Au2 Nb2 Ti1 (I4mm), pair: Nb Ti
functional: PET-MAD, in a cluster expansion on structures that the potential relaxed and DFT didn't
cluster-expansion ordering energy based on a machine-learned interatomic potential: 29 meV/atom